According to HSE06 + one-dimensional multiphonon theory, a pair made of a Li substitutional on Zn and a Sn substitutional on Ga in indium gallium zinc oxide in P2/m (cation-ordered structure, total magnetic moment 1 μB for q = +1 and 0 μB for q = 0) (remark: the carrier changes its orbital on the way; other routes probably dominate; such values missed their lab check badly, and real capture can be far faster) has a σ_n (direct multiphonon, 300 K, q = +1) of 1.9e-22 cm², a σ_n (direct multiphonon, 150 K, q = +1) of 7.4e-24 cm², a σ_n (direct multiphonon, 450 K, q = +1) of 2.4e-21 cm², an electron trapping coefficient at room temperature via direct multiphonon emission, trap charge state +1 prior to capture of 4.5e-15 cm³/s and an E_a of the electron capture cross section around 300 K, defect initially in charge state +1 of 0.16 eV.

According to HISS + one-dimensional multiphonon theory with HSE06 coupling, a pair made of a N substitutional on C and the C vacancy in 4H-carborundum in P63mc (h and k C sites, moment 0 μB for q = +1 and 1 μB for q = 0, metastable structure for q = +1) (remark: from an extrapolated curve; other routes probably dominate; such values missed their lab check badly, and real capture can be far faster) has a σ_n (direct multiphonon, 300 K, q = +1) of 4.1e-20 cm².

At the HSE06 + one-dimensional multiphonon theory level, Ti on Al's site in wurtzite AlN in P63mc (net spin 1 μB at charge 0 and 2 μB at charge -1) (remark: such values missed their lab check badly, and real capture can be far faster) shows a σ_n (direct multiphonon, 300 K, q = 0) of 1.2e-16 cm², a σ_n (direct multiphonon, 150 K, q = 0) of 1.7e-16 cm², a σ_n (direct multiphonon, 450 K, q = 0) of 8.6e-17 cm², an electron trapping coefficient at room temperature via direct multiphonon emission, trap charge state 0 prior to capture of 2.5e-09 cm³/s and an E_a of the electron capture cross section around 300 K, defect initially in charge state 0 of -0.02 eV.

According to DD-r2SCAN + one-dimensional multiphonon theory with HSE06 coupling, a N substitutional on O in rhombohedral perovskite lanthanum aluminum oxide (overall spin moment 1 μB when the defect charge is +4, 0 μB when it is +3) (remark: it has rearranged away from the named sites; the repulsion is overstated; such values missed their lab check badly, and real capture can be far faster) has a hole-capture cross section of the +3 charge state at room temperature, direct multiphonon process of 3.6e-20 cm².

At the r2SCAN + one-dimensional multiphonon theory with HSE06 coupling level, a pair made of a Ti substitutional on Si and the N vacancy in β-trisilicon tetranitride (on N bonded to 3 Si at 1.73 Å on average, magnetization 0 μB per cell at charge +3 and 1 μB per cell at charge +2, not the lowest-energy form at charge +2) (remark: it has rearranged away from the named sites; one charge is never the lowest (negative U); the repulsion is overstated; such values missed their lab check badly, and real capture can be far faster) shows a hole-capture cross section of the +2 charge state at room temperature, direct multiphonon process of 3.1e-23 cm².

According to r2SCAN + one-dimensional multiphonon theory with HSE06 coupling, a pair made of Sb at a substitutional site and Te at a substitutional site in c-elemental silicon (overall spin moment 1 μB when the defect charge is +2, 0 μB when it is +1) (remark: it has rearranged away from the named sites; the pair isn't bound at some charges; one vibration describes it poorly; such values missed their lab check badly, and real capture can be far faster) has a hole-capture cross section of the +1 charge state at room temperature, direct multiphonon process of 1.9e-17 cm².

According to DD-r2SCAN + one-dimensional multiphonon theory with HSE06 coupling, a pair made of a Ti substitutional on Hf and the O vacancy in baddeleyite-type hafnium dioxide (oxygen site having 3 hafnium neighbours, mean distance 2.08 Å, excess of spin-up over spin-down worth 0 μB at charge +2 and 1 μB at charge +1) (remark: from an extrapolated curve; other routes probably dominate; such values missed their lab check badly, and real capture can be far faster) has a σ_n (direct multiphonon, 300 K, q = +2) of 9.7e-22 cm².

At the r2SCAN + one-dimensional multiphonon theory with HSE06 coupling level, a Pd substitutional on Ti in rutile titania in P42/mnm (overall spin moment 1 μB when the defect charge is -1, 2 μB when it is -2) (remark: a lower electronic state was found; depends on the cell's size; other routes probably dominate; such values missed their lab check badly, and real capture can be far faster) shows a σ_n (direct multiphonon, 300 K, q = -1) of 3.8e-18 cm².

According to r2SCAN + one-dimensional multiphonon theory with HSE06 coupling, a Re substitutional on Ga in monoclinic gallia (on Ga bonded to 4 O at 1.84 Å on average, magnetization 0 μB per cell at charge +4 and 1 μB per cell at charge +3, not the lowest-energy form at charge +3) (remark: one vibration describes it poorly; from an extrapolated curve; other routes probably dominate; depends on where the coupling is taken; such values missed their lab check badly, and real capture can be far faster) has a σ_n (direct multiphonon, 300 K, q = +4) of 7.8e-18 cm².

According to DD-r2SCAN + one-dimensional multiphonon theory with HSE06 coupling, a pair made of an Al substitutional on Ga and the N vacancy in wurtzite gallium(III) nitride (overall spin moment 0 μB when the defect charge is +3, 1 μB when it is +2) (remark: one charge is never the lowest (negative U); the pair isn't bound at some charges; from an extrapolated curve; other routes probably dominate; such values missed their lab check badly, and real capture can be far faster) has a σ_n (direct multiphonon, 300 K, q = +3) of 4.9e-22 cm².

At the DD-r2SCAN + one-dimensional multiphonon theory with HSE06 coupling level, a F substitutional on O in hafnon (hafnium orthosilicate) (overall spin moment 1 μB when the defect charge is 0, 0 μB when it is -1) (remark: one charge is never the lowest (negative U); such values missed their lab check badly, and real capture can be far faster) shows a σ_n (direct multiphonon, 300 K, q = 0) of 4.7e-16 cm².

At the HISS + one-dimensional multiphonon theory with HSE06 coupling level, N on O's site in bixbyite In2O3 in Ia-3 (net spin 1 μB at charge 0 and 0 μB at charge -1) (remark: depends on where the coupling is taken; such values missed their lab check badly, and real capture can be far faster) shows a σ_n (direct multiphonon, 300 K, q = 0) of 1.2e-19 cm².

According to r2SCAN + one-dimensional multiphonon theory with HSE06 coupling, the B vacancy in boron nitride in F-43m (overall spin moment 2 μB when the defect charge is -1, 1 μB when it is -2) (remark: the carrier changes its orbital on the way; from an extrapolated curve; other routes probably dominate; such values missed their lab check badly, and real capture can be far faster) has a hole-capture cross section of the -2 charge state at room temperature, direct multiphonon process of 3.1e-22 cm².

According to HISS + one-dimensional multiphonon theory with HSE06 coupling, Cu in an interstitial position in alpha-aluminium oxide in R-3c (overall spin moment 1 μB when the defect charge is 0, 0 μB when it is -1, metastable arrangement when it is 0) (remark: one charge is never the lowest (negative U); one vibration describes it poorly; near or past the s-wave limit, so it only shows fast capture; such values missed their lab check badly, and real capture can be far faster) has a σ_n (direct multiphonon, 300 K, q = 0) of 3.2e-13 cm².

According to DD-r2SCAN + one-dimensional multiphonon theory with HSE06 coupling, a pair made of the O vacancy and the O vacancy in ordered Hf0.5Zr0.5O2 in Pc (O sites coordinated by 2 Hf + 2 Zr (mean bond 2.19 Å) and by 2 Hf + 2 Zr (mean bond 2.19 Å), magnetic moment 1 μB for q = +1 and 0 μB for q = 0, q = +1 in its metastable geometry) (remark: other routes probably dominate; such values missed their lab check badly, and real capture can be far faster) has a σ_n (direct multiphonon, 300 K, q = +1) of 3e-18 cm².

According to HSE06 + one-dimensional multiphonon theory, Sb on Y's site in cubic Y2O3 in Ia-3 (on the Y site with 6 O neighbours at a mean 2.28 Å, net spin 1 μB at charge +1 and 0 μB at charge 0) (remark: one charge is never the lowest (negative U); other routes probably dominate; such values missed their lab check badly, and real capture can be far faster) has a σ_n (direct multiphonon, 300 K, q = +1) of 4e-18 cm², a σ_n (direct multiphonon, 150 K, q = +1) of 6.8e-19 cm², a σ_n (direct multiphonon, 450 K, q = +1) of 2.7e-17 cm², an electron trapping coefficient at room temperature via direct multiphonon emission, trap charge state +1 prior to capture of 6.5e-11 cm³/s and an E_a of the electron capture cross section around 300 K, defect initially in charge state +1 of 0.11 eV.

According to HSE06 + one-dimensional multiphonon theory, a pair made of a B substitutional on Si and a Ge substitutional on Si in alpha-quartz silicon dioxide (overall spin moment 1 μB when the defect charge is -2, 0 μB when it is -3, metastable arrangement when it is -2) (remark: it has rearranged away from the named sites; one charge is never the lowest (negative U); the pair isn't bound at some charges; an unsure charge correction; the repulsion is overstated; such values missed their lab check badly, and real capture can be far faster) has a σ_n (direct multiphonon, 300 K, q = -2) of 5.2e-24 cm², a σ_n (direct multiphonon, 450 K, q = -2) of 1.4e-22 cm², an electron trapping coefficient at room temperature via direct multiphonon emission, trap charge state -2 prior to capture of 8.6e-17 cm³/s and an E_a of the electron capture cross section around 300 K, defect initially in charge state -2 of 0.22 eV.

According to DD-r2SCAN + one-dimensional multiphonon theory with HSE06 coupling, a N substitutional on O in rutile germanium oxide in P42/mnm (overall spin moment 1 μB when the defect charge is 0, 0 μB when it is -1) (remark: other routes probably dominate; depends on where the coupling is taken; such values missed their lab check badly, and real capture can be far faster) has a σ_n (direct multiphonon, 300 K, q = 0) of 9.1e-19 cm².

At the HSE06 + one-dimensional multiphonon theory level, a Ti substitutional on Al in zinc-blende aluminium arsenide (overall spin moment 1 μB when the defect charge is 0, 2 μB when it is -1) (remark: other routes probably dominate; such values missed their lab check badly, and real capture can be far faster) shows a σ_n (direct multiphonon, 300 K, q = 0) of 2.9e-22 cm², a σ_n (direct multiphonon, 150 K, q = 0) of 9.7e-23 cm², a σ_n (direct multiphonon, 450 K, q = 0) of 6.3e-22 cm², an electron trapping coefficient at room temperature via direct multiphonon emission, trap charge state 0 prior to capture of 5.7e-15 cm³/s and an E_a of the electron capture cross section around 300 K, defect initially in charge state 0 of 0.05 eV.

At the HSE06 + one-dimensional multiphonon theory level, a Pb substitutional on Cd in zinc-blende cadmium(II) telluride in F-43m (overall spin moment 0 μB when the defect charge is +2, 1 μB when it is +1) (remark: other routes probably dominate; such values missed their lab check badly, and real capture can be far faster) shows a hole-capture cross section of the +1 charge state at room temperature, direct multiphonon process of 6.5e-21 cm², a hole-capture cross section of the +1 charge state at 150 K, direct multiphonon process of 1e-21 cm², a hole-capture cross section of the +1 charge state at 450 K, direct multiphonon process of 1.2e-20 cm², a direct multiphonon hole capture coefficient at room temperature for the defect in charge state +1 of 8.5e-14 cm³/s and an activation energy of the hole capture cross section near 300 K for charge state +1 of 0.05 eV.

At the DD-r2SCAN + one-dimensional multiphonon theory with HSE06 coupling level, a Mo substitutional on Sn in rutile stannic oxide in P42/mnm (overall spin moment 1 μB when the defect charge is +1, 2 μB when it is 0) (remark: other routes probably dominate; such values missed their lab check badly, and real capture can be far faster) shows a σ_n (direct multiphonon, 300 K, q = +1) of 4.6e-20 cm².

According to r2SCAN + one-dimensional multiphonon theory with HSE06 coupling, an O-on-N antisite in sinoite (disilicon dinitride oxide) (overall spin moment 0 μB when the defect charge is -1, 1 μB when it is -2, metastable arrangement when it is -1) (remark: one charge is never the lowest (negative U); such values missed their lab check badly, and real capture can be far faster) has a σ_n (direct multiphonon, 300 K, q = -1) of 7.2e-24 cm².

At the DD-r2SCAN + one-dimensional multiphonon theory with HSE06 coupling level, a pair made of P at a substitutional site and Sb at a substitutional site in diamond-cubic germanium (overall spin moment 0 μB when the defect charge is +2, 1 μB when it is +1) (remark: one charge is never the lowest (negative U); the pair isn't bound at some charges; from an extrapolated curve; near or past the s-wave limit, so it only shows fast capture; such values missed their lab check badly, and real capture can be far faster) shows a σ_n (direct multiphonon, 300 K, q = +2) of 4.8e-13 cm².

At the HSE06 + one-dimensional multiphonon theory level, a pair made of Mg at a substitutional site and a vacancy in diamond (carbon) (overall spin moment 1 μB when the defect charge is +1, 0 μB when it is 0) (remark: the spin is unsure; may be a broken-symmetry spin state; from an extrapolated curve; such values missed their lab check badly, and real capture can be far faster) shows a hole-capture cross section of the 0 charge state at room temperature, direct multiphonon process of 1.7e-16 cm², a hole-capture cross section of the 0 charge state at 150 K, direct multiphonon process of 2.3e-16 cm², a hole-capture cross section of the 0 charge state at 450 K, direct multiphonon process of 1.5e-16 cm², a direct multiphonon hole capture coefficient at room temperature for the defect in charge state 0 of 2.5e-09 cm³/s and an activation energy of the hole capture cross section near 300 K for charge state 0 of -0.01 eV.

According to DD-r2SCAN + one-dimensional multiphonon theory with HSE06 coupling, a vanadium substitutional on La in hexagonal lanthanum(III) oxide (overall spin moment 1 μB when the defect charge is +3, 0 μB when it is +2) (remark: the host also self-traps holes; such values missed their lab check badly, and real capture can be far faster) has a hole-capture cross section of the +2 charge state at room temperature, direct multiphonon process of 2.4e-18 cm².

According to HSE06 + one-dimensional multiphonon theory, Ag on Zr's site in monoclinic ZrO2 in P21/c (net spin 0 μB at charge -1 and 1 μB at charge -2) (remark: the host also self-traps holes; other routes probably dominate; such values missed their lab check badly, and real capture can be far faster) has a hole-capture cross section of the -2 charge state at room temperature, direct multiphonon process of 1.5e-16 cm², a hole-capture cross section of the -2 charge state at 150 K, direct multiphonon process of 9.5e-17 cm², a hole-capture cross section of the -2 charge state at 450 K, direct multiphonon process of 2.8e-16 cm², a direct multiphonon hole capture coefficient at room temperature for the defect in charge state -2 of 9.6e-10 cm³/s and an activation energy of the hole capture cross section near 300 K for charge state -2 of 0.03 eV.